First-principles data

hydrogenated amorphous silicon, with 10% H (modelled as H12Si108), reaction Si-Si + HCl → Si-Cl + H-Si of one molecule with one Si-Si bond, at one 2.29 Å bond picked for a low transition state, with the attacked Si bonded to 4 Si, and the leaving Si to 4 Si at angles of 62°, 111° and 138° to the bond
functional: r2SCAN+rVV10
remark: a learned potential made the glass; some cells of the glass have a lower form; the attacked bond doesn't fully break
zero-point energy (ZPE) contribution to the transition state energy, referenced to the isolated molecule and the empty glass: -0.06 eV